Calculated properties

## yttrium cobalt tungsten oxide YCoW2O8 (P2, #3), O_i defect
r2SCAN+U results
relaxation volume of one O interstitial: 4.2 Å3
change in total magnetic moment of the cell on adding one O atom: 0.00 Bohr magnetons
absolute value of the volume change upon addition of a single oxygen atom: 4.19 Å3

## hexagonal magnesium boron nitride, O_i defect
r2SCAN results
relaxation volume of one O interstitial: 5.2 Å3
change in total magnetic moment of the cell on adding one O atom: 1.98 Bohr magnetons

## pyrochlore Lu2Ru2O7, O_i defect
r2SCAN results
relaxation volume of one O interstitial: 1.6 Å3
change in total magnetic moment of the cell on adding one O atom: 1.07 Bohr magnetons

## palladium germanide PdGe64 (R-3m, #166), O_i defect
r2SCAN results
relaxation volume of one O interstitial: 8.2 Å3
change in total magnetic moment of the cell on adding one O atom: 0.00 Bohr magnetons

## intermetallic Fe3Pd (Fm-3m, #225), O_i defect
r2SCAN results
relaxation volume of one O interstitial: 10.6 Å3
change in total magnetic moment of the cell on adding one O atom: -0.13 Bohr magnetons

## Ruddlesden-Popper Sr3Fe2O6, O_i defect
r2SCAN+U results
relaxation volume of one O interstitial: 0.4 Å3
change in total magnetic moment of the cell on adding one O atom: 0.97 Bohr magnetons
absolute value of the volume change upon addition of a single oxygen atom: 0.36 Å3

## intermetallic MnFe6Co (R-3m, #166), O_i defect
r2SCAN results
relaxation volume of one O interstitial: 9.6 Å3
change in total magnetic moment of the cell on adding one O atom: 1.56 Bohr magnetons

## platinum germanide Pt2Ge5 (C2/c, #15), O_i defect
r2SCAN results
relaxation volume of one O interstitial: 10.0 Å3
change in total magnetic moment of the cell on adding one O atom: 0.00 Bohr magnetons

## copper germanide Cu7Ge (Fm-3m, #225), O_i defect
PBEsol results
relaxation volume of one O interstitial: 11.4 Å3
change in total magnetic moment of the cell on adding one O atom: 0.00 Bohr magnetons

## IrB (iridium monoboride) (P-6m2, #187), O_i defect
r2SCAN results
relaxation volume of one O interstitial: 15.4 Å3
change in total magnetic moment of the cell on adding one O atom: 0.00 Bohr magnetons

## scandium hafnium nitride ScHf5N4 (C2/m, #12), O_i defect
r2SCAN results
remark: with one N atom pushed out of its site
relaxation volume of one O interstitial: -1.7 Å3

## intermetallic Mn2Fe7 (P-3m1, #164), O_i defect
r2SCAN results
relaxation volume of one O interstitial: 7.1 Å3
change in total magnetic moment of the cell on adding one O atom: 0.51 Bohr magnetons